compound & case & functional & remark & result \\
\hline
a free-standing (101) film of 16 cation layers cut from polar orthorhombic (Pca21) HfO2 & polar axis c, bare, faces named by its polarization as cut & LDA on r2SCAN+rVV10 geometries & not checked against measurements; the film left that phase as it relaxed, and what it became depends on the search; the phase may yet survive in DFT; a lower form may have been missed & surface excess energy per unit area relative to the parent crystal, averaged over both sides 2.326 J/m²; excess energy over the monoclinic bulk crystal (space group P21/c) 378.8 meV per cation; electron potential energy in vacuum outside the positive polar surface minus that outside the negative one -0.24 eV \\
free-standing ZrO2 slab (parent phase: polar orthorhombic Pca21, orientation: (111), cation layers: 5) & polar c direction, ε_∥ = +3% (biaxial), both faces bare & PBEsol on r2SCAN+rVV10 geometries & not checked against measurements; includes the effect of the field from its faces' net charge & (E_slab − N·E_bulk)/(2A), with E_bulk at the same strain as the slab 1.290 J/m²; energy relative to the unstrained bulk monoclinic (P21/c) phase 509.1 meV per cation \\